(CH3)3CN-precovered Mo(110) (1.7 (CH3)3CN per nm²) with adsorbed N2H4, 1.75 nm² cell by RPBE//rev-vdW-DF2 (remark: the same calculation in rev-vdW-DF2 missed its lab check on clean surfaces) -> E_ad (negative = bound) -0.78 eV
Mo(C6H6)2 adsorbed on α-cristobalite SiO2(101) with 4.9 single silanols per nm², coverage 0.61 per nm², intact by HSE06-D3//r2SCAN+rVV10 (remark: the same calculation in r2SCAN+rVV10 missed its lab check) -> energy of adsorption, negative when adsorption is favorable -0.92 eV
GaMe3 adsorbed on fluorinated α-Al2O3(0001), with 15.3 bridging F per nm², coverage 0.73 per nm², intact by ωB97M-V//r2SCAN+rVV10 (remark: not checked against measurements) -> energy of adsorption, negative when adsorption is favorable -0.42 eV
SiCl4 on clean Si(111)-(2×2) with adatoms and rest atoms, coverage 0.65 per nm², intact by RPBE-D3//r2SCAN+rVV10 (remark: the same calculation in r2SCAN+rVV10 missed its lab check; at best metastable, as a reacted form is lower in r2SCAN+rVV10) -> energy of adsorption, negative when adsorption is favorable -0.44 eV
HCHO(ads) on clean Ir(111), coverage 0.98 per nm², intact by vdW-DF2 (remark: the same calculation in r2SCAN+rVV10 missed its lab check; at best metastable, as a reacted form is lower in r2SCAN+rVV10) -> energy of adsorption, negative when adsorption is favorable -0.37 eV
SiMe3Cl adsorbed on bare monoclinic HfO2(-111), coverage 0.76 per nm², intact by ωB97M-V//r2SCAN+rVV10 (remark: not checked against measurements; at best metastable, as a reacted form is lower in r2SCAN+rVV10) -> energy of adsorption, negative when adsorption is favorable -0.92 eV
ZnEt2 adsorbed on bare β-Si3N4(0001), coverage 0.67 per nm², intact by r2SCAN+rVV10 (remark: not checked against measurements; the surface is metastable, as it has a lower form; at best metastable, as a reacted form is lower in r2SCAN+rVV10) -> energy of adsorption, negative when adsorption is favorable -0.71 eV
Si(OEt)4 adsorbed on a free monolayer of MoS2, coverage 0.72 per nm², intact by RPBE-D3//r2SCAN+rVV10 (remark: not checked against measurements) -> energy of adsorption, negative when adsorption is favorable -0.79 eV